According to r²SCAN + defect scattering theory, palladium silicide [P-62m] (remark: not checked against measurements; the crystal distorts easily, so it may depend on the cell; a host atom left its site as it relaxed; may depend on the cell's size; may not be converged with the cell's size) has a dilute-limit defect resistivity per 1 at.% Si excess, compensated by interstitial Si (Si_i) of 56.7 μΩ-cm. According to r²SCAN + defect scattering theory, nickel disilicide [Fm-3m] (remark: not checked against measurements; the real crystal may never be dilute in its defects) has a residual resistivity per at.% excess Si in the dilute limit, with Ni vacancies as the compensating defect of 26.5 μΩ-cm.